With DFT (r2SCAN), we obtain for Ag2PdO2 (space group C2/m) a second-order elastic constant C<sub>46</sub> of 4.2 GPa.

With DFT (r2SCAN), we obtain for La6C2NS3 (space group C2/m) a second-order elastic constant C<sub>11</sub> of 155 GPa, a second-order elastic constant C<sub>12</sub> of 62.0 GPa, a second-order elastic constant C<sub>13</sub> of 63.7 GPa, a second-order elastic constant C<sub>22</sub> of 155 GPa, a second-order elastic constant C<sub>23</sub> of 64.1 GPa and a second-order elastic constant C<sub>33</sub> of 161 GPa.

With DFT (r2SCAN), we obtain for Sc2Ir3Si (space group R-3m) a second-order elastic constant C<sub>11</sub> of 385 GPa, a second-order elastic constant C<sub>12</sub> of 120 GPa, a second-order elastic constant C<sub>13</sub> of 131 GPa, a second-order elastic constant C<sub>33</sub> of 376 GPa, a second-order elastic constant C<sub>44</sub> of 61.4 GPa and a second-order elastic constant C<sub>14</sub> of 9.9 GPa.

With r2SCAN+U, we obtain for FeGeF<sub>6</sub> (space group P-1) a second-order elastic constant C<sub>45</sub> of -6.0 GPa, a second-order elastic constant C<sub>46</sub> of -8.9 GPa and a second-order elastic constant C<sub>56</sub> of -2.6 GPa.

Calculations on Zn<sub>5</sub>Rh<sub>6</sub>Hf (space group Cmmm) with DFT (r2SCAN) yield a second-order elastic constant C<sub>44</sub> of 105 GPa, a second-order elastic constant C<sub>55</sub> of 99.9 GPa and a second-order elastic constant C<sub>66</sub> of 56.7 GPa.

Calculations on distrontium silicate (space group Fddd) with DFT (r2SCAN) yield a second-order elastic constant C<sub>11</sub> of 165 GPa, a second-order elastic constant C<sub>12</sub> of 52.1 GPa, a second-order elastic constant C<sub>13</sub> of 63.3 GPa, a second-order elastic constant C<sub>22</sub> of 143 GPa, a second-order elastic constant C<sub>23</sub> of 41.9 GPa and a second-order elastic constant C<sub>33</sub> of 223 GPa.

Calculations on Zr2NiAl (space group P-1) with DFT (r2SCAN) yield a second-order elastic constant C<sub>24</sub> of -9.0 GPa, a second-order elastic constant C<sub>25</sub> of -14.0 GPa, a second-order elastic constant C<sub>26</sub> of -10.2 GPa, a second-order elastic constant C<sub>34</sub> of 1.9 GPa, a second-order elastic constant C<sub>35</sub> of 1.9 GPa and a second-order elastic constant C<sub>36</sub> of 18.3 GPa.

With DFT (r2SCAN), we obtain for CuTiAs<sub>2</sub> (space group P4/nmm) a second-order elastic constant C<sub>11</sub> of 192 GPa, a second-order elastic constant C<sub>12</sub> of 88.0 GPa, a second-order elastic constant C<sub>13</sub> of 80.1 GPa, a second-order elastic constant C<sub>33</sub> of 162 GPa, a second-order elastic constant C<sub>44</sub> of 46.9 GPa and a second-order elastic constant C<sub>66</sub> of 60.6 GPa.

Calculations on Au<sub>2</sub>Cu<sub>3</sub> (space group C2/m) with DFT (r2SCAN) yield a second-order elastic constant C<sub>44</sub> of 51.0 GPa, a second-order elastic constant C<sub>55</sub> of 35.3 GPa, a second-order elastic constant C<sub>66</sub> of 60.5 GPa, a second-order elastic constant C<sub>15</sub> of 15.9 GPa, a second-order elastic constant C<sub>25</sub> of -3.3 GPa and a second-order elastic constant C<sub>35</sub> of -7.6 GPa.

With DFT (r2SCAN), we obtain for In<sub>5</sub>CoZr (space group P4/mmm) a second-order elastic constant C<sub>11</sub> of 156 GPa, a second-order elastic constant C<sub>12</sub> of 49.7 GPa, a second-order elastic constant C<sub>13</sub> of 65.4 GPa, a second-order elastic constant C<sub>33</sub> of 151 GPa, a second-order elastic constant C<sub>44</sub> of 34.5 GPa and a second-order elastic constant C<sub>66</sub> of 45.8 GPa.

With DFT (r2SCAN), we obtain for Ga<sub>3</sub>Ir<sub>4</sub>HfY<sub>2</sub> (space group P-4m2) a second-order elastic constant C<sub>11</sub> of 181 GPa, a second-order elastic constant C<sub>12</sub> of 111 GPa, a second-order elastic constant C<sub>13</sub> of 130 GPa, a second-order elastic constant C<sub>33</sub> of 231 GPa and a second-order elastic constant C<sub>66</sub> of 69.6 GPa.

Calculations on potassium hexafluorobismuthate(V) (space group P4<sub>2</sub>/mcm) with DFT (r2SCAN) yield a second-order elastic constant C<sub>11</sub> of 30.0 GPa, a second-order elastic constant C<sub>12</sub> of 21.0 GPa, a second-order elastic constant C<sub>13</sub> of 16.2 GPa, a second-order elastic constant C<sub>33</sub> of 24.3 GPa, a second-order elastic constant C<sub>44</sub> of 0.5 GPa and a second-order elastic constant C<sub>66</sub> of 9.8 GPa.

With DFT (r2SCAN), we obtain for AlMn<sub>3</sub>C<sub>2</sub> (space group P6<sub>3</sub>/mmc) a second-order elastic constant C<sub>11</sub> of 371 GPa, a second-order elastic constant C<sub>12</sub> of 102 GPa, a second-order elastic constant C<sub>13</sub> of 87.5 GPa, a second-order elastic constant C<sub>33</sub> of 315 GPa and a second-order elastic constant C<sub>44</sub> of 99.9 GPa.

Calculations on InMg<sub>5</sub>Ba<sub>6</sub> (space group Immm) with DFT (r2SCAN) yield a second-order elastic constant C<sub>11</sub> of 38.6 GPa, a second-order elastic constant C<sub>12</sub> of 13.6 GPa, a second-order elastic constant C<sub>13</sub> of 1.5 GPa, a second-order elastic constant C<sub>22</sub> of 26.2 GPa, a second-order elastic constant C<sub>23</sub> of 13.6 GPa and a second-order elastic constant C<sub>33</sub> of 38.2 GPa.

With r2SCAN+rVV10, we obtain for Ag3SnTe4 (space group I-42m) a second-order elastic constant C<sub>11</sub> of 52.7 GPa, a second-order elastic constant C<sub>12</sub> of 42.6 GPa, a second-order elastic constant C<sub>13</sub> of 43.8 GPa, a second-order elastic constant C<sub>33</sub> of 54.7 GPa, a second-order elastic constant C<sub>44</sub> of 13.8 GPa and a second-order elastic constant C<sub>66</sub> of 12.5 GPa.

With DFT (r2SCAN), we obtain for ZnTi<sub>4</sub>N<sub>2</sub> (space group Cmcm) a second-order elastic constant C<sub>44</sub> of 105 GPa, a second-order elastic constant C<sub>55</sub> of 141 GPa and a second-order elastic constant C<sub>66</sub> of 163 GPa.